[LAK ΔSCF on r²SCAN geometries] InGaZnO₄ (amorphous, quench rate = 3 K/ps), O atom (neighbours Ga at 1.86 Å (which has 4 O), Zn at 2.00 Å (5 O), Zn at 2.09 Å (4 O), In at 2.11 Å (5 O); 3.54 Å from the defect) at interstitial H (charge -1; as H on metal; nearest metals Zn at 1.8 Å, In at 1.9 Å, Zn at 2.5 Å, In at 3.4 Å and Zn at 3.5 Å) (remark: not checked against measurements; a learned potential made the glass; usually not the lowest form at this charge; includes a lasting rearrangement of the glass; without the cell's charged background, about 0.2 eV higher per unit of positive charge): ΔE_B(O 1s) with respect to the pristine-film O average = 0.75 eV
[r²SCAN ΔSCF] non-crystalline In–Ga–Zn oxide with [In]:[Ga]:[Zn] = 2:1:3, O atom (neighbours Zn at 2.00 Å (which has 4 O), In at 2.13 Å (5 O), Zn at 2.14 Å (4 O), Zn at 2.14 Å (5 O); 2.81 Å from the defect) at an O vacancy holding one H (charge +1; as H on metal; the missing O was bonded to 2 In and 1 Zn; nearest metals Zn at 1.8 Å, In at 2.0 Å, In at 2.3 Å, In at 3.3 Å and Zn at 3.5 Å) (remark: not checked against measurements; a learned potential made the glass; without the cell's charged background, about 0.2 eV higher per unit of positive charge): ΔE_B(O 1s) with respect to the pristine-film O average = -0.24 eV